DFT results

When BaSiZn2 (space group R3m, no. 160) is calculated with HSEsol, the theoretical band gap is 0.00 eV.

We ran GW (G₀W₀@PBE) on F3In2P3Sc2 (space group C2, no. 5) (+1.5% uniaxial strain along [010]) and found that its theoretical band gap is 1.25 eV.